| Compound | Symmetry | System | Method | N(E) within ~0.2 eV of E_F [states/eV per atom] |
|---|---|---|---|---|
| Mg2 Rh1 Sr1 (11-20) surface | #160 | film 9.2 angstroms in thickness | r2SCAN+SOC | 0.536 |
| Zn3 Zr2 | #43 | - | DFT (r2SCAN) | 0.871 |
| Ag1 La1 Pd1 Sn2 (100) surface | #129 | film 4.6 angstroms in thickness | rMS-RPBEl | 0.716 |
| Mo2 Ta3 W2 | #2 | - | vdW-DF3-opt1 | 0.574 |